Computed values

Crystal, Symmetry, Theory, Lowest optical phonon at the zone centre (negative if imaginary) [cm⁻¹]
Si, "C2/m, No. 12", r2SCAN, 96.41